Computed values

With PBEsol0, we obtain for Sc2Cd2InGaC4 (space group I-42m) (remark: doubtful: it includes the strain energy of another functional's geometry) an enthalpy of mixing ΔH_mix from the P-4m2 end members ScCdInC2 and ScCdGaC2 of -4.881 meV per atom.